Within scalar-relativistic PBE0, the Sc + As system (two neutral atoms in free space) (lowest electronic state found, relative to the separate atoms) (remark: not checked against measurements) is found to have an interaction energy at a separation of 1.2 Å of 46.09 eV, an interaction energy at a separation of 1.3 Å of 30.05 eV, an interaction energy at a separation of 1.4 Å of 19.29 eV, an interaction energy at a separation of 1.5 Å of 11.99 eV, an interaction energy at a separation of 1.6 Å of 7.072 eV and an interaction energy at a separation of 1.8 Å of 1.210 eV. Within scalar-relativistic MP2, the Mo + Pt system (two neutral atoms in free space) (lowest electronic state found, relative to the separate atoms) (remark: not checked against measurements) is found to have an interaction energy at a separation of 0.9 Å of 403.6 eV and an interaction energy at a separation of 1 Å of 242.7 eV. the Cu + Ag system (two neutral atoms in free space) (lowest electronic state found, relative to the separate atoms) was studied in scalar-relativistic ωB97M-V (remark: not checked against measurements), where its interaction energy at a separation of 1.3 Å equals 37.44 eV, its interaction energy at a separation of 1.4 Å equals 23.25 eV, its interaction energy at a separation of 1.5 Å equals 14.07 eV, its interaction energy at a separation of 1.6 Å equals 8.141 eV, its interaction energy at a separation of 1.8 Å equals 1.836 eV and its interaction energy at a separation of 2 Å equals -0.722 eV. the Ag + Cs system (two neutral atoms in free space) (lowest electronic state found, relative to the separate atoms) was studied in scalar-relativistic LDA (remark: not checked against measurements), where its interaction energy at a separation of 0.8 Å equals 710.9 eV, its interaction energy at a separation of 0.9 Å equals 450.1 eV, its interaction energy at a separation of 1 Å equals 282.7 eV, its interaction energy at a separation of 1.1 Å equals 178.4 eV, its interaction energy at a separation of 1.2 Å equals 113.9 eV and its interaction energy at a separation of 1.3 Å equals 73.66 eV. Within scalar-relativistic LDA, the C + Ga system (two neutral atoms in free space) (lowest electronic state found, relative to the separate atoms) (remark: not checked against measurements) is found to have an interaction energy at a separation of 0.4 Å of 757.9 eV, an interaction energy at a separation of 0.45 Å of 539.0 eV, an interaction energy at a separation of 0.5 Å of 385.6 eV, an interaction energy at a separation of 0.6 Å of 207.5 eV, an interaction energy at a separation of 0.7 Å of 119.2 eV and an interaction energy at a separation of 0.8 Å of 71.76 eV. the Ni + W system (two neutral atoms in free space) (lowest electronic state found, relative to the separate atoms) was studied in scalar-relativistic Hartree-Fock (remark: not checked against measurements; lacks spin-orbit coupling, which matters here), where its interaction energy at a separation of 1 Å equals 140.2 eV, its interaction energy at a separation of 1.1 Å equals 86.10 eV, its interaction energy at a separation of 1.2 Å equals 54.13 eV, its interaction energy at a separation of 1.3 Å equals 35.21 eV, its interaction energy at a separation of 1.4 Å equals 24.00 eV and its interaction energy at a separation of 1.5 Å equals 17.20 eV. Within scalar-relativistic Hartree-Fock, the V + Zn system (two neutral atoms in free space) (lowest electronic state found, relative to the separate atoms) (remark: not checked against measurements) is found to have an interaction energy at a separation of 2 Å of 2.784 eV, an interaction energy at a separation of 2.2 Å of 1.586 eV and an interaction energy at a separation of 2.4 Å of 0.978 eV. Within scalar-relativistic r2SCAN, an isolated pair of neutral S and Lu atoms (lowest electronic state found, relative to the separate atoms) (remark: not checked against measurements) is found to have an interaction energy at a separation of 1.2 Å of 48.90 eV, an interaction energy at a separation of 1.3 Å of 31.28 eV, an interaction energy at a separation of 1.4 Å of 19.44 eV, an interaction energy at a separation of 1.5 Å of 11.07 eV, an interaction energy at a separation of 1.6 Å of 5.161 eV and an interaction energy at a separation of 1.8 Å of -1.727 eV. an isolated pair of neutral K and Cr atoms (lowest electronic state found, relative to the separate atoms) was studied in scalar-relativistic MP2 (remark: not checked against measurements), where its interaction energy at a separation of 1.8 Å equals 4.127 eV. the Ne + Xe system (two neutral atoms in free space) (lowest electronic state found, relative to the separate atoms) was studied in scalar-relativistic ωB97M-V (remark: the same calculation in r2SCAN missed its lab check on noble gases' repulsion below 80 eV), where its interaction energy at a separation of 3 Å equals 0.068 eV and its interaction energy at a separation of 3.25 Å equals 0.015 eV. the Na + Bi system (two neutral atoms in free space) (lowest electronic state found, relative to the separate atoms) was studied in scalar-relativistic MP2 (remark: not checked against measurements; lacks spin-orbit coupling, which matters here), where its interaction energy at a separation of 1.5 Å equals 16.79 eV, its interaction energy at a separation of 1.6 Å equals 11.96 eV, its interaction energy at a separation of 1.8 Å equals 6.027 eV, its interaction energy at a separation of 2 Å equals 2.890 eV, its interaction energy at a separation of 2.2 Å equals 0.923 eV and its interaction energy at a separation of 2.4 Å equals -0.143 eV. the Al + Cr system (two neutral atoms in free space) (lowest electronic state found, relative to the separate atoms) was studied in scalar-relativistic MP2 (remark: not checked against measurements), where its interaction energy at a separation of 1.1 Å equals 40.58 eV, its interaction energy at a separation of 1.5 Å equals 8.301 eV, its interaction energy at a separation of 1.6 Å equals 6.095 eV, its interaction energy at a separation of 1.8 Å equals 2.620 eV, its interaction energy at a separation of 2 Å equals 0.643 eV and its interaction energy at a separation of 2.2 Å equals -0.224 eV.